tetragonal MgZnGeS$_{4}$ (space group I-4) (under uniaxial strain of -2.4% in the [110] direction) was studied in optB88-vdW, where its volume per atom equals 21.7 Å^3/atom.
orthorhombic TaCuAl (space group Imma) was studied in r2SCAN+D3(BJ), where its volume per atom equals 14.1 Å^3/atom.
Within DFT (r2SCAN), NiAs-type TiS (applied [11-20]–[1-100] shear of +4.5%) is found to have a mean nearest-neighbour (NN) spacing of 2.463 Å, a shortest S–neighbor distance in the first coordination shell of 2.463 Å and a distance from sulfur to the furthest atom in its first coordination sphere of 2.489 Å.
B2 MnRh was studied in hybrid DFT (HSE06) (remark: not the ground state), where its calculated E$_{g}$ equals 0.00 eV.
RhPtSi (space group F-43m) was studied in DFT (r2SCAN), where its volume per atom equals 14.8 Å^3/atom.
tetragonal ZrSn$_{2}$GeO$_{8}$ (space group I-4) was studied in DFT-PBEsol, where its electron effective mass m* equals 0.28 mₑ.
Lu2S2Te (space group Immm) was studied in DFT (r2SCAN) (remark: doubtful), where its electron effective mass m* equals 0.35 mₑ.
Within DD-r2SCANH, orthorhombic Y$_{2}$SSe$_{2}$ (space group Immm) (ε$_{biax}$ = -1.5% in the (100) plane) is found to have a calculated E$_{g}$ of 2.24 eV.
tetragonal Sr$_{2}$CuAuO$_{4}$ (space group P4/mmm) was studied in LAK (remark: doubtful: it includes the strain energy of another functional's geometry), where its formation energy equals -1.89 eV/atom.
trigonal GaBNSb (space group P3m1) (ε$_{biax}$ = +3.6% in the (0001) plane) was studied in DFT (r2SCAN), where its average in-plane stress (σ$_{xx}$ + σ$_{yy}$)/2 (tensile > 0) equals 8.524 GPa.
Within DFT-PBEsol, orthorhombic Rb$_{2}$CuBi (space group Cmcm) is found to have an electron effective mass m* of 0.18 mₑ.
Within hybrid DFT (HSE06), cubic Hf$_{3}$N$_{4}$ (under uniaxial strain of +1.5% in the [110] direction) is found to have a calculated E$_{g}$ of 1.92 eV. Experiment gives unstrained Hf3N4 (cubic (c-Hf3N4), I-43d) a band gap of 1.8 eV.
monoclinic Mg$_{2}$Zn$_{2}$SnPbO$_{8}$ (space group C2/m) was studied in DFT-PBEsol, where its formation energy equals -1.78 eV/atom.
Within DFT-PBEsol, WAlO4 (space group C2/m) is found to have a lowest optical phonon frequency at Γ (imaginary shown as negative) of 155.5 1/cm.
corundum-type Ga$_{2}$O$_{3}$ (ε$_{biax}$ = +3% in the (10-10) plane) was studied in DFT-PBEsol, where its calculated E$_{g}$ equals 2.19 eV. As measured, unstrained Ga2O3 (α, corundum, R-3c) has a band gap of 5.1 eV.
Within DFT (r2SCAN), monoclinic Cu$_{2}$AgAl$_{3}$O$_{6}$ (space group C2/m) is found to have a Hill-averaged shear modulus G$_{H}$ of 80.40 GPa, an E$_{Hill}$ of 210.4 GPa, a maximum zone-centre phonon frequency ω$_{max}$ of the modelled cell of 757.7 1/cm, a ΔH$_{mix}$ relative to CuAlO$_{2}$ (R-3m) and AgAlO$_{2}$ (R-3m) of 14.18 meV per atom, a Poisson's ratio from the Hill-averaged bulk and shear moduli of 0.308 and an aggregate compressional wave velocity V$_{P}$ of 7.225 km/s.
monoclinic Sn$_{5}$PbS$_{2}$Se$_{4}$ (space group C2/m) was studied in DFT-PBEsol, where its Debye temperature from elastic wave velocities equals 247.1 K.
Within hybrid DFT (HSE06), ZrTiNb2Si2 (space group P4mm) (remark: without LO-TO splitting) is found to have a highest phonon wavenumber at q = 0 (without LO–TO splitting) of 396 1/cm.
Within PET-OMAD-S (machine-learned potential), rhombohedral Ba$_{2}$NF (space group R-3m) is found to have a volume per atom of 22.5 Å^3/atom.
Within DFT (LDA), Mg2CdZnS4 (space group Cm) is found to have a formation energy of -1.14 eV/atom.
Within PET-OMat-S (machine-learned potential), tetragonal Ba$_{2}$ScO$_{3}$F (space group P4/nmm) (under uniaxial strain of -2.4% in the [001] direction) (remark: without LO-TO splitting) is found to have a highest phonon wavenumber at q = 0 (without LO–TO splitting) of 590 1/cm.
tetragonal Sc$_{2}$ZrGa (space group P4/mmm) was studied in hybrid DFT (HSE06), where its density of states within about 0.2 eV of the Fermi energy equals 0.652 states/eV per atom, its mean Fermi speed equals 3.855 10⁵ m/s, its Hill-averaged shear modulus G$_{H}$ equals 53.58 GPa, its E$_{Hill}$ equals 131.7 GPa, its C$_{11}$ equals 146.9 GPa and its C$_{12}$ equals 30.18 GPa.
Within hybrid DFT (HSE06), SrScAlTeSe3 (space group Aem2) is found to have a calculated E$_{g}$ of 2.94 eV.
SrCaAuSb (space group F-43m) was studied in DFT (LDA), where its compression modulus equals 52 GPa.
Na2RuCl6 (sodium ruthenium chloride) (space group R-3, #148) was studied in OFR2 (remark: doubtful: it includes the strain energy of another functional's geometry), where its formation energy equals -1.22 eV/atom.
Within hybrid DFT (HSE06), trigonal Ba$_{2}$MgS$_{3}$ (space group P-3m1) is found to have a calculated E$_{g}$ of 2.83 eV.
orthorhombic LiZr$_{3}$ (space group Cmcm) was studied in PET-MAD-S 1.6 (machine-learned potential), where its lowest optical phonon frequency at Γ (imaginary shown as negative) equals 46.22 1/cm.
rhombohedral CdZn$_{4}$S$_{3}$Te$_{2}$ (space group R3m) ((11-20) plane strained biaxially by +1.5%, remaining dimensions unchanged) was studied in hybrid DFT (HSE06), where its mean nearest-neighbour (NN) spacing equals 2.444 Å, its shortest Zn–neighbor distance in the first coordination shell equals 2.354 Å and its distance from zinc to the furthest atom in its first coordination sphere equals 2.687 Å.
Within GAM, tetragonal PdNiSi (space group P4$_{2}$/mmc) (remark: without LO-TO splitting) is found to have a highest phonon wavenumber at q = 0 (without LO–TO splitting) of 410 1/cm.
Within DFT-PBEsol, orthorhombic CaLaIn$_{4}$ (space group Imm2) (under uniaxial strain of -1% in the [100] direction) (remark: without LO-TO splitting) is found to have a highest phonon wavenumber at q = 0 (without LO–TO splitting) of 164 1/cm.
monoclinic SrBi$_{2}$O$_{4}$ (space group C2/m) was studied in r2SCAN+D3(BJ), where its volume per atom equals 17.9 Å^3/atom.
trigonal Pb$_{5}$Si$_{2}$C (space group P3m1) was studied in LAK (remark: doubtful), where its density of states within about 0.2 eV of the Fermi energy equals 0.354 states/eV per atom.